crystal  symmetry  case  method  incompressibility [GPa]
Ta2RhAl5  P4/mmm  -  DFT (PBEsol)  152
HfTaC2  P-3m1  -  SevenNet-l3i5 (machine-learned potential)  266
Ta2Be  I4/mcm  -  PET-OMAD-S (machine-learned potential)  172
Ni3Ti2S2  R-3m  -  r2SCAN meta-GGA  137
antifluorite sodium selenide  -  pressure: 0.5 GPa  DFT (PBEsol)  28
BeHg3Te4  P-43m  -  DFT (PBEsol)  46
RuAl6  R-3  -  r2SCAN meta-GGA  129
RbN2  I4/mmm  at the lattice parameters of RbO2  MACE-MPA-0 (machine-learned potential)  35